the Σ21 (111) twist grain boundary in diamond-cubic Ge was studied in r²SCAN (remark: not checked against measurements), where its work of separation equals 1.97 J/m².